Calculated properties

## gaseous BaCl2, name: barium dichloride
ωB97X-D3(BJ) results
zero point energy (ZPE): 0.039 eV

## clean (-111) face of HfO2 in the monoclinic phase, F atom (in F5Mo; bonded to Mo, and to Hf of the surface; one of 2 alike) of the adsorbed product of the step MoF6 → MoF5* + F*, θ = 0.76 nm⁻²
r2SCAN on r2SCAN+rVV10 geometries results
remark: the product may have lower forms
F Bader charge (ground state): -0.72 e
net Bader charge of the core-ionized fluorine atom, core-hole charge included: -0.01 e
Bader electrons gained by the adsorbate upon core-hole creation (overestimates the charge transfer): 0.32
range of initial-state F 1s core-level shifts among like atoms (max − min): 0.24 eV

## IrF5 adsorbed on Ir(211)
detailed balance with unit sticking on RPBE//rev-vdW-DF2 results
remark: the same calculation in rev-vdW-DF2 missed its lab check on binding energies
log10 of the desorption rate constant in s⁻¹ at 200 °C: -11.2
log10 of the desorption rate constant in s⁻¹ at 300 °C: -6.0
log10 of the desorption rate constant in s⁻¹ at 400 °C: -2.3

## bixbyite In2O3, substitutional S on the O site, 1 × 10²⁰ neutral defects per cubic centimeter
r2SCAN + T-matrix and Boltzmann transport results
remark: this method missed its lab check
average phonon-defect scattering rate at 0.5 THz due to force-constant changes only: 0.020 ns⁻¹
average phonon-defect scattering rate at 1 THz due to force-constant changes only: 0.31 ns⁻¹
average phonon-defect scattering rate at 1.5 THz due to force-constant changes only: 1.8 ns⁻¹
average phonon-defect scattering rate at 2 THz due to force-constant changes only: 8.7 ns⁻¹
average phonon-defect scattering rate at 3 THz due to force-constant changes only: 47 ns⁻¹
average phonon-defect scattering rate at 4 THz due to force-constant changes only: 50 ns⁻¹

## polar orthorhombic (Pca21) Hf0.5Zr0.5O2 with Gd on 6.25% of the cation sites and compensating vacancies on 1.56% of the O sites, (001) film, equibiaxial strain -1%, one SQS realization (Hf15Zr15Gd2O63), lowest unconstrained path found for polarization switching in 32 f.u.
HSE06 on r2SCAN+rVV10 geometries results
remark: 4f levels left out
calculated band gap Eg (at the transition state): 5.17 eV

## reaction RuBr(CO)2(g) + e⁻ → Ru(CO)2⁺(g) + Br⁻(g) + e⁻
CCSD(T)//ωB97X-D3(BJ) results
remark: not checked against measurements
thermochemical threshold Eth(0 K): 7.68 eV

## isolated neutral O–Rb atom pair, state: lowest found, energy reference: free atoms
scalar-relativistic PBE0 results
remark: not checked against measurements
interaction energy at a separation of 1.6 Å: 0.491 eV
interaction energy at a separation of 1.8 Å: -1.616 eV
interaction energy at a separation of 2 Å: -2.557 eV

## H atom transfer from adsorbed CHOH to the Al-terminated Al3Ta(110) surface, leaving COH*
harmonic transition-state theory on optB88-vdW//rev-vdW-DF2 results
remark: the same calculation in rev-vdW-DF2 missed its lab check on barriers
log10(k1/s⁻¹), forward step, T = 200 °C: 3.6
log10(k1/s⁻¹), forward step, T = 300 °C: 5.5
log10(k1/s⁻¹), forward step, T = 400 °C: 6.8
log10 of the reverse reaction rate per site in s⁻¹ at unit coverages and 300 °C: 9.8

## gaseous Te(NMe2), name: (dimethylamido)tellurium
ωB97X-D3(BJ) results
Te partial atomic charge (Hirshfeld): 0.00 e
Hirshfeld charge on the NMe2 ligand: 0.00 e
spin population (Hirshfeld) of the tellurium atom: 0.69
Hirshfeld α − β electron population of the N(CH₃)₂ fragment: 0.31

## amorphous InGaZnO4 (cooled at 270 K/ps), O atom (neighbours Ga at 1.83 Å (which has 4 O), Ga at 1.93 Å (5 O), Zn at 1.95 Å (4 O)), defect-free, quenched sample 4
r2SCAN results
remark: not checked against measurements; a learned potential made the glass
initial-state chemical shift of the O 1s binding energy from its mean in the defect-free film: 0.22 eV

## polar orthorhombic (Pca21) Hf0.5Zr0.5O2 with Dy on 6.25% of the cation sites and compensating vacancies on 1.56% of the O sites, stress-free, single Hf15Zr15Dy2O63 special quasirandom structure, collective polarization reversal through the Pbcm intermediate with oxygen crossing the cation planes
LDA results
remark: not checked against measurements
ferroelectric switching energy barrier: 144.7 meV per formula unit
energy of the polarization-reversed state with respect to the starting state, for a fixed dopant arrangement: 3.2 meV per formula unit
half of the polarisation reversal 2P_s along the c-axis: 66.2 μC cm⁻²

## amorphous In-Zn oxide (In:Zn = 1:5), Zn atom (bonded to 3 O; to 4 O without the defect; 3.99 Å from the defect) at an O vacancy (charge +2; the missing O was bonded to 4 Zn; nearest metals Zn at 1.9 Å, Zn at 2.0 Å, Zn at 2.1 Å, Zn at 2.5 Å and Zn at 2.9 Å)
LAK on r2SCAN geometries results
remark: such values missed their lab check; a learned potential made the glass
⁶⁷Zn quadrupole coupling constant (C_Q): 49.8 MHz

## Ruddlesden-Popper phase Sr3Ti2O7, monodomain epitaxial (001) film, misfit strain +1%, I4/mmm symmetry, a ≤ b in the ideal RP setting, at 0 K and constant strain
r2SCAN+rVV10 with PBEsol's Born charges and ε∞ results
remark: this method missed its lab check; functionals disagree on whether it's polar
directionally averaged static relative permittivity εr: 650
static out-of-plane permittivity: 25.9
total (electronic + ionic) dielectric constant along a: 960
static permittivity εb: 960
static permittivity parallel to the c axis: 25.9

## (0001)-oriented wurtzite Al0.67Sc0.33N between short-circuited titanium-terminated TiN(111) electrodes, 8 cation planes thick, ordered alloy with zigzag chains of the rarer cation, at +1% biaxial strain, rock-salt TiN strained to fit the film, abrupt single-domain model, planes counted from the interface that the polarization points away from
r2SCAN+rVV10 results
remark: not checked against measurements
mean net Bader charge on the cations of cation layer 7: 2.23 e
mean net Bader charge on the cations of cation layer 8: 1.74 e

## bare Mo(110), C atom (bonded to H and 2 C, and to 3 Mo of the surface; one of 2 alike) of intact adsorbed MgCp2, coverage 0.89 per nm²
r2SCAN on r2SCAN+rVV10 geometries results
remark: partly dissociated, with a bond stretched by over 18%
C Bader charge (ground state): -0.39 e
net Bader charge of the core-ionized carbon atom, core-hole charge included: -1.20 e
Bader electrons gained by the adsorbate upon core-hole creation (overestimates the charge transfer): 0.80

## diamond cubic Si, S at a substitutional site, charge +1, spin 1/2, about C3v symmetry, nucleus: Si with 4 Si at 2.35 to 2.37 Å, 3.77 Å from the atom with the most spin, mean of 6 alike
HSE06 results
atomic spin population (Voronoi partitioning): 0.010 electrons
PAW-sphere s spin population of the atom: 0.001 electrons
PAW-sphere p spin population of the atom: 0.001 electrons
d-projected spin magnetization within the atom's PAW sphere: 0.001 electrons